DFT results

r2SCAN meta-GGA run on a-InZnO (In:Zn = 5:1), O atom (bonded to 3 In and 1 Zn; 3.04 Å from the defect) at an O vacancy (charge 0; the missing O was bonded to 1 In and 2 Zn; nearest metals Zn at 1.6 Å, Zn at 1.6 Å, In at 1.8 Å, In at 3.1 Å and In at 3.6 Å) (remark: not checked against measurements; a learned potential made the glass; with the core hole its sign may differ) finished: initial-state O 1s core-level shift (CLS) from the mean O binding energy in the defect-free film = 0.29 eV, O 1s binding energy shift without final-state effects, relative to the same atom in the absence of the defect = 0.00 eV
DD-PBE0 run on F on O's site in amorphous Ga-Zn oxide (Ga:Zn = 5:1), Fermi level at the conduction band minimum, against ½F2 and ½O2 (remark: a learned potential made the glass; not checked against measurements) finished: standard deviation of the site-dependent formation energy for the charge state q = +1 = 0.39 eV, standard deviation of the site-dependent formation energy for the charge state q = -1 = 0.42 eV
LAK on r2SCAN geometries run on In-Ga-Zn oxide (amorphous, 2:3:1 metal atomic ratio), In atom (neighbours O at 2.09, 2.16 and 2.17 Å; nearest metal Zn at 3.15 Å; 2.15 Å from the defect) with the most spin in its sphere at an O vacancy with one H 3.0 Å away (charge 0; as H on metal; the missing O was bonded to 2 Ga and 1 Zn; the metals nearest to the vacant site are Zn at 2.1 Å, In at 2.1 Å, In at 2.5 Å, Ga at 3.2 Å and Ga at 3.6 Å) (remark: not checked against measurements; a learned potential made the glass; the isotropic part lacks core polarization; this form is never the stable one in HSE06) finished: isotropic hyperfine constant A_iso of ¹¹⁵In = 5862 MHz, principal ¹¹⁵In hyperfine coupling constant of least magnitude = 5773 MHz, A_mid(¹¹⁵In) (hyperfine principal value of intermediate magnitude) = 5782 MHz, ¹¹⁵In A-tensor principal value (largest by absolute value) = 6033 MHz
ωB97M-V//r2SCAN+rVV10 run on SiMe4 adsorbed on aminated monoclinic HfO2(001), with 3.8 bridging NH2 and 3.8 bridging OH per nm², molecular adsorption, coverage 0.95 nm⁻² (remark: not checked against measurements; the surface is metastable, as it has a lower form) finished: energy of adsorption, negative when adsorption is favorable = -0.55 eV